First-principles data

- aqueous cleavage of the Ge-F bond of [GeF5-F]²⁻ by water, 3 further explicit waters, in pure water, dissociative path: r²SCAN-D4/SMD//B3LYP-D4 (remark: this method missed its lab check; in ωB97M-V/SMD it lies below a neighboring minimum, so is no barrier from that side; continuum solvation is poor at so high a charge) ΔG$_{TS2}$ relative to the free reactants (Ge-O bond forming, T = 25 °C) 77.2 kJ mol⁻¹
- combined attack of HF and H$_3$O⁺ on a Si(OSiH$_3$)$_3$-OSiH$_3$ cluster representing SiO$_2$ with Si–O bond rupture in aqueous medium, 3 further explicit waters, etchant at 1 mol/L, its parts already together, associative path: ωB97M-V/SMD//B3LYP-D4 (remark: this method missed its lab check; in ωB97M-V/SMD it lies below a neighboring minimum, so is no barrier from that side) relative Gibbs energy of TS2 (hydrogen transfer, 25 °C, separated reactants as zero) 63.7 kJ mol⁻¹, ΔG‡ for Si-O bond cleavage via TS3 measured from the separated reactants at 25 °C 55.8 kJ mol⁻¹
- aqueous GeHF$_2$-SiH$_3$ + OH⁻ reaction (Ge–Si cleavage, SiGe cluster model), 3 further explicit waters, etchant at 1 mol/L, associative path: DLPNO-CCSD(T)/CBS//B3LYP-D4 plus ωB97M-V/SMD solvation (remark: this method missed its lab check; no saddle was found, so a constrained structure stands in for it) free energy of the second transition state (Ge–Si bond breaking) relative to the isolated reactants at 25 °C 87.2 kJ mol⁻¹
- aqueous cleavage of the Si-O bond of Si(OH)F2-OSiH3 (a cluster model of SiO2) by water (helped by NH4⁺), 3 further explicit waters, etchant at 1 mol/L, associative path: ωB97M-V/C-PCM//B3LYP-D4 (remark: this method missed its lab check; in ωB97M-V/SMD it lies below a neighboring minimum, so is no barrier from that side) relative Gibbs energy of TS2 (hydrogen transfer, 25 °C, separated reactants as zero) 46.9 kJ mol⁻¹, TS3 free energy referenced to the free reactants (H transfer, 25 °C) 56.9 kJ mol⁻¹, Gibbs free energy of the fourth transition state (Si-O bond cleavage) relative to the separated reactants at 25 °C 57.8 kJ mol⁻¹
- H$_3$PO$_4$-assisted hydrolysis of the B–N bond in the SiBN cluster model B(OH)$_2$-NHSiH$_3$ in aqueous solution, 3 further explicit waters, etchant at 1 mol/L, associative path: PBE0-D3(BJ)/SMD//B3LYP-D4 (remark: this method missed its lab check; in ωB97M-V/SMD it lies below a neighboring minimum, so is no barrier from that side) relative Gibbs energy of TS2 (hydrogen transfer, 25 °C, separated reactants as zero) 13.1 kJ mol⁻¹
- the aqueous cleavage of the Si-N bond of Si(CH3)2(NH2)-NHSiH3 (a cluster model of SiCN) by HF, 3 further explicit waters, etchant at 1 mol/L, associative path: ωB97M-V/SMD//B3LYP-D4 (remark: this method missed its lab check; in ωB97M-V/SMD it lies below a neighboring minimum, so is no barrier from that side) relative Gibbs energy of TS2 (hydrogen transfer, 25 °C, separated reactants as zero) 23.2 kJ mol⁻¹
- HF-induced splitting of Ge(OH)$_2$F-OGe(OH)$_3$ (GeO$_2$ model cluster) at its Ge–O bond under aqueous conditions, 3 further explicit waters, etchant at 1 mol/L, associative path: r²SCAN-D4/SMD//B3LYP-D4 (remark: this method missed its lab check; in ωB97M-V/SMD it lies below a neighboring minimum, so is no barrier from that side) relative Gibbs energy of TS2 (hydrogen transfer, 25 °C, separated reactants as zero) -16.7 kJ mol⁻¹, ΔG(isolated reactants → H-transfer TS4) at 25 °C -7.3 kJ mol⁻¹, Gibbs energy change from the isolated reactants to the fifth transition state (H transfer) at 25 °C -0.4 kJ mol⁻¹
- aqueous Si(OH)$_2$F-OSi(OH)$_3$ + HF$_2$⁻ reaction (Si–O cleavage, SiO$_2$ cluster model), 3 further explicit waters, etchant at 1 mol/L, associative path: PBE0-D3(BJ)/SMD//B3LYP-D4 (remark: this method missed its lab check; in ωB97M-V/SMD it lies below a neighboring minimum, so is no barrier from that side) relative Gibbs energy of TS2 (hydrogen transfer, 25 °C, separated reactants as zero) 19.8 kJ mol⁻¹
- oxidative attack of H$_2$O$_2$ on the Ga–As bond of the GaCl$_2$(H$_2$O)–AsH$_2$ cluster model of GaAs in water, 3 further explicit waters, etchant at 1 mol/L, multistep oxidation: ωB97M-V/C-PCM//B3LYP-D4 (remark: this method missed its lab check; in ωB97M-V/SMD it lies below a neighboring minimum, so is no barrier from that side; includes the metal's uptake of water; the metal may hold too few waters) free energy of the second transition state (Ga–As bond breaking) relative to the isolated reactants at 25 °C -267.5 kJ mol⁻¹
- aqueous Si(OSiH$_3$)(OH)$_2$-OSiH$_3$ + HF$_2$⁻ reaction (Si–O cleavage, SiO$_2$ cluster model), 3 further explicit waters, etchant at 1 mol/L, associative path: ωB97M-V/SMD//B3LYP-D4 (remark: this method missed its lab check; in ωB97M-V/SMD it lies below a neighboring minimum, so is no barrier from that side; the vibrations don't confirm a saddle) relative Gibbs energy of TS2 (hydrogen transfer, 25 °C, separated reactants as zero) 32.7 kJ mol⁻¹
- H$_3$O⁺-assisted cleavage of the Si–N bond of Si(NHSiH$_3$)F$_2$-NHSiH$_3$ (a Si3N4 model cluster) by HF in water, 3 further explicit waters, etchant at 1 mol/L, its parts already together, associative path: ωB97M-V/SMD//B3LYP-D4 (remark: this method missed its lab check; in ωB97M-V/SMD it lies below a neighboring minimum, so is no barrier from that side) relative Gibbs energy of TS2 (hydrogen transfer, 25 °C, separated reactants as zero) 26.8 kJ mol⁻¹, free energy of the fourth transition state (forming the Si–O bond) with respect to the isolated reactants at 25 °C -17.2 kJ mol⁻¹
- aqueous-phase HF attack cleaving the Si–O linkage of a Si(OH)$_3$-OB(OH)$_2$ cluster representing borosilicate glass, 3 further explicit waters, etchant at 1 mol/L, associative path: PBE0-D3(BJ)/SMD//B3LYP-D4 (remark: this method missed its lab check; in ωB97M-V/SMD it lies below a neighboring minimum, so is no barrier from that side) relative Gibbs energy of TS2 (hydrogen transfer, 25 °C, separated reactants as zero) 28.8 kJ mol⁻¹, ΔG‡ for Si-O bond cleavage via TS3 measured from the separated reactants at 25 °C 34.3 kJ mol⁻¹
- hydrolysis of the Ge–Ge bond in the SiGe cluster model GeH(SiH$_3$)$_2$-GeH$_3$ in aqueous solution, 3 further explicit waters, in pure water, direct path with no adduct: LC-ωPBE-D3(BJ)/SMD//B3LYP-D4 (remark: this method missed its lab check; in ωB97M-V/SMD it lies below a neighboring minimum, so is no barrier from that side) relative Gibbs energy of TS2 (hydrogen transfer, 25 °C, separated reactants as zero) 168.5 kJ mol⁻¹
- aqueous etch step in which water breaks the Si-O bond of the Al-silicate cluster Si(OH)$_3$-OAl(OH)$_2$(H$_2$O) with the aid of H$_3$PO$_4$, 3 further explicit waters, etchant at 1 mol/L, associative path: ωB97M-V/C-PCM//B3LYP-D4 (remark: this method missed its lab check; in ωB97M-V/SMD it lies below a neighboring minimum, so is no barrier from that side; includes the metal's uptake of water; the metal may hold too few waters; forms with a further bridge, which can be much lower, were left out) relative Gibbs energy of TS2 (hydrogen transfer, 25 °C, separated reactants as zero) 55.0 kJ mol⁻¹
- hydrolysis of the Ge–Cl bond of Ge(OH)$_3$-Cl in water, 3 further explicit waters, in pure water, associative path: r²SCAN-D4/SMD//B3LYP-D4 (remark: this method missed its lab check; in ωB97M-V/SMD it lies below a neighboring minimum, so is no barrier from that side) relative Gibbs energy of TS2 (hydrogen transfer, 25 °C, separated reactants as zero) 1.9 kJ mol⁻¹
- splitting of Si(OSiH$_3$)(SiH$_3$)$_2$-SiH$_3$ (a cluster standing in for silicon buried under its native oxide film) at its Si-Si bond by HF$_2$⁻ dissolved in water, 3 further explicit waters, etchant at 1 mol/L, direct path with no adduct: ωB97M-V/SMD//B3LYP-D4 (remark: this method missed its lab check; in ωB97M-V/SMD it lies below a neighboring minimum, so is no barrier from that side) G(TS2, 2 H transfers) − G(separated reactants) at 25 °C 73.2 kJ mol⁻¹